Calculated properties

amorphous SiO$_{2}$ with 4.1 OH/nm², reaction O-[C8H11O2Si]* + HfCp(NMe2)3 → O-Hf(C5H5)(NMe2)2* + [C8H11O2Si]NMe2 (HfCp(NMe2)3 = (cyclopentadienyl)tris(dimethylamido)hafnium) at a full inhibitor layer of trimethoxy(phenyl)silane (bound by SiPh(OMe)3 + H* → SiC8H11O2* + CH4O; 2.1 per nm²), less one molecule per cell,, 1.45 nm² cell, gas at 10 Pa by transition-state theory on HSE06-D3(BJ)//r2SCAN+rVV10 (remark: not checked against measurements; an unconfirmed saddle; one patch of a glass that a learned potential made; the reference layer relaxed to a lower form; the slab has a lower form; with estimated vibrations) → common logarithm of the net per-site reaction rate in s⁻¹ at 150 °C, competition from other reactions ignored -14.1, common logarithm of the net per-site reaction rate in s⁻¹ at 250 °C, competition from other reactions ignored -12.0, common logarithm of the net per-site reaction rate in s⁻¹ at 350 °C, competition from other reactions ignored -10.6